Simulation summary

When [Al(OH)(H₂O)₅]2+ in water (singlet with an octahedral ligand arrangement) is calculated with ωB97M-V/SMD//B3LYP-D4 with no outer waters, the Wiberg bond order of the Al–hydroxide bond is 0.60, the WBI_min(Al–OH2) is 0.34 and the largest Al–O(water) Wiberg bond index is 0.35.